DFT results

r2SCAN, for the best-conducting or the mean polarisation run on rhombohedral CsAu₃ in R-3m finished: threshold energy for interband transitions to give ε″ = 1 (most conductive or averaged polarisation) = 1.02 eV
r2SCAN+rVV10, for the best-conducting or the mean polarisation run on rhombohedral K₅Ba₂Te₃ in R3m finished: threshold energy for interband transitions to give ε″ = 1 (most conductive or averaged polarisation) = 2.77 eV, lowest plasmon energy for the most conductive or the average polarisation = 1.40 eV
r2SCAN, for the best-conducting or the mean polarisation run on BaSr2BiF4 in P4mm finished: threshold energy for interband transitions to give ε″ = 1 (most conductive or averaged polarisation) = 3.58 eV, lowest plasmon energy for the most conductive or the average polarisation = 2.19 eV
r2SCAN, for the best-conducting or the mean polarisation run on hexagonal Mg₂HfZr₃N₆ in P6₃/mmc finished: threshold energy for interband transitions to give ε″ = 1 (most conductive or averaged polarisation) = 1.00 eV
r2SCAN, for the best-conducting or the mean polarisation run on tetragonal LiSrS in P4/nmm finished: threshold energy for interband transitions to give ε″ = 1 (most conductive or averaged polarisation) = 1.80 eV, lowest plasmon energy for the most conductive or the average polarisation = 1.38 eV
r2SCAN+rVV10, for the best-conducting or the mean polarisation run on cubic In₄Ge₄O₁₃F in F-43m finished: threshold energy for interband transitions to give ε″ = 1 (most conductive or averaged polarisation) = 0.65 eV, lowest plasmon energy for the most conductive or the average polarisation = 1.25 eV
r2SCAN, for the best-conducting or the mean polarisation run on TaNbS4 in R3m finished: threshold energy for interband transitions to give ε″ = 1 (most conductive or averaged polarisation) = 1.77 eV, lowest plasmon energy for the most conductive or the average polarisation = 1.10 eV
r2SCAN, for the best-conducting or the mean polarisation run on orthorhombic LiMg₂SbP in Cmcm finished: threshold energy for interband transitions to give ε″ = 1 (most conductive or averaged polarisation) = 2.33 eV, lowest plasmon energy for the most conductive or the average polarisation = 2.22 eV
r2SCAN, for the best-conducting or the mean polarisation run on KLiMgSbP in P4/nmm finished: threshold energy for interband transitions to give ε″ = 1 (most conductive or averaged polarisation) = 0.54 eV, lowest plasmon energy for the most conductive or the average polarisation = 2.50 eV
r2SCAN, for the best-conducting or the mean polarisation run on orthorhombic Hg₂TeF₅ in Fmm2 finished: threshold energy for interband transitions to give ε″ = 1 (most conductive or averaged polarisation) = 5.07 eV, lowest plasmon energy for the most conductive or the average polarisation = 3.20 eV
r2SCAN, for the best-conducting or the mean polarisation run on rhombohedral Ag₂AlO₂ in R-3m finished: threshold energy for interband transitions to give ε″ = 1 (most conductive or averaged polarisation) = 1.97 eV, lowest plasmon energy for the most conductive or the average polarisation = 1.71 eV
r2SCAN, for the best-conducting or the mean polarisation run on tetragonal Ba₁₇O₁₆ in I4/m finished: threshold energy for interband transitions to give ε″ = 1 (most conductive or averaged polarisation) = 4.76 eV, lowest plasmon energy for the most conductive or the average polarisation = 1.21 eV
r2SCAN, for the best-conducting or the mean polarisation run on rhombohedral Ba₅Bi₆O₁₈ in R3m finished: threshold energy for interband transitions to give ε″ = 1 (most conductive or averaged polarisation) = 0.69 eV, lowest plasmon energy for the most conductive or the average polarisation = 1.24 eV
r2SCAN, for the best-conducting or the mean polarisation run on orthorhombic Ge₄O₇F in Imm2 finished: threshold energy for interband transitions to give ε″ = 1 (most conductive or averaged polarisation) = 0.72 eV, lowest plasmon energy for the most conductive or the average polarisation = 1.81 eV
r2SCAN, for the best-conducting or the mean polarisation run on CaNbN2 in R-3m finished: threshold energy for interband transitions to give ε″ = 1 (most conductive or averaged polarisation) = 0.52 eV
r2SCAN, for the best-conducting or the mean polarisation run on orthorhombic Ga₂VO₄ in Imma, wavelength: 633, thickness: 10 finished: threshold energy for interband transitions to give ε″ = 1 (most conductive or averaged polarisation) = 0.37 eV